Simulation summary

With revPBE, we obtain for MgO2Zn in Cm, No. 8 (Cm configuration, 44% heteroatomic pairs) (remark: doubtful: it includes the strain energy of another functional's geometry) an energy relative to the Cm order with 56% unlike pairs of 1.887 meV/atom.